Computed values

SiO2(101) (α-cristobalite, 4.9 single silanols/nm²), band of the bend of SH bonded to Hf (one mode per cell) at the reacting site after the step O-HfI3* + H2S → O-HfI2(SH)* + HI (earlier: HfI4 binds at O-H and loses I as HI), 1.6 nm² cell
functional: GGA-PBEsol
remark: not checked against measurements; the product may have lower forms
infrared intensity (per cell, field normal to the surface): 0.0 km/mol